Computed values

IrBa₄S₆ [R3̄c] / DFT-LDA (remark: doubtful: it includes the strain energy of another functional's geometry) / enthalpy of formation -1.86 eV atom⁻¹
InPt₃(100) [I4/mmm], 4.1 Å thick / r2SCAN meta-GGA / density of electronic states g(E) within roughly 0.2 eV on either side of the Fermi level 0.893 states/eV per atom
Al₄CuCo₂ [I4/mmm] / DFT (PBEsol) / wavenumber of the lowest-lying optical phonon at the Brillouin zone centre (negative if imaginary) 69.95 cm⁻¹
AlAu₅Mg₄ [P4/mmm] / r²SCAN+D3(BJ)-ATM / calculated electronic band gap 0.00 eV
ZrNbTe4 [C2/m], sheet, 2 layers / DFT-LDA / density of electronic states g(E) within roughly 0.2 eV on either side of the Fermi level 0.608 states/eV per atom
TiSn3S4Te4 [C2], Nb substituting for Sn (next to 2 S and 4 Te), 1 in 6 / r2SCAN meta-GGA / lattice parameter along the a axis 13.20 angstrom / length of lattice vector b 7.867 angstrom / unit-cell parameter c 7.353 angstrom / mean dopant–neighbour distance over the 6 closest atoms 2.699 angstrom / volume change per atom -0.776 %
ZnPdNbTi [P4mm], neutral oxygen interstitial (Oᵢ), 32-atom simulation cell, with respect to the elemental phases / BEEF-vdW (remark: doubtful: it includes the strain energy of another functional's geometry) / formation energy -4.06 eV
In2Al3Sb5 [Cm], Hg substituting for In, 1 in 6 / HSE06 hybrid DFT (remark: doubtful: it includes the strain energy of another functional's geometry) / substitutional energy 1.10 eV
ZrTl₂Br₆, (001) slab, ~12 Å thick, indexed on the ordered crystal's axes, outermost Br replaced by I / N12-SX / calculated min. direct gap 3.413 eV
SnNiRhLaAs [P4/nmm] / HSE12 / density of electronic states g(E) within roughly 0.4 eV on either side of the Fermi level 0.393 states/eV per atom
Si6GeSn5 [Cm], Bi substituting for Sn (site 3 of 5), 1 in 15 / DFT-LDA / density of electronic states g(E) within roughly 0.4 eV on either side of the Fermi level 0.175 states/eV per atom
Pd₇ScSr₂P₃ [I4̄m2] / r2SCAN meta-GGA / lattice parameter along the a axis 4.166 angstrom / unit-cell parameter c 26.78 angstrom
Ge₃C₂ [I4̄m2], indium-for-germanium substitution (InGe) (site 1 of 4), with 3.33% indium / DFT-LDA / density of electronic states g(E) within roughly 0.4 eV on either side of the Fermi level 0.093 states/eV per atom
CdCa₂Sb₂(110) [Pnma], 7.7 Å thick / HSE06 hybrid DFT / surface energy per unit area 0.77 J/m²
NbNi2Al5 [I4/mmm], (100) surface, 7.9 Å film / HISS / calculated electronic band gap 0.00 eV
dinickel boride [I4/mcm], rhodium-for-nickel substitution (RhNi), 1-in-16 replacement / PET-OMat-S (machine-learned potential) / substitutional energy 0.29 eV